The etch step NF3(g) → 2 F (each on 1 Ti) + NF (on 1 O), with the surface's Ti-O and Ti-O parted (NF3 breaking its N-F bond) on bare anatase TiO2(001) (1.28 nm² cell) was studied in HSE06-D3(BJ)//r²SCAN+rVV10 (remark: not checked against measurements; the surface is metastable, as it has a lower form), where its ΔE_ads before reaction (negative if bound) equals -0.29 eV and its reaction energy ΔEr from the isolated reactants to the product equals -5.02 eV. wurtzite GaN alloyed with Fe at 8.33% of the cation sites (stress-free, one quasi-random Ga44Fe4N48 cell, lowest unconstrained path found for polarization reversal in 48 formula units) was studied in DFT (PBEsol) (remark: not checked against measurements), where its ΔEsw (switching barrier) equals 112.5 meV per formula unit. Within RPBE at r²SCAN's lattice, the vacancy–silicon complex (Va_Ge–Si_Ge) in tetragonal germania (charge -2, C1 symmetry) is found to have an average Si–O bond length over 6 bonds to the defect Si of 1.796 Å. Within r²SCAN on HSE06 geometries, Be on Si's site next to N on C's site in 4H-SiC (space group P63mc) (4H polytype, charge 0, spin 1/2, on the hexagonal site of C and the hexagonal site of Si, about Cs symmetry, nucleus: Be with 2 C at 1.81 to 1.82 Å and 1 N at 1.89 Å, part of the defect, 2.22 Å from the atom with the most spin) is found to have an A_iso(⁹Be) of 4.54 MHz, a ⁹Be anisotropic hyperfine parameter b (A∥ = a + 2b) of -1.50 MHz and a Voronoi spin population of the atom of 0.056 electrons.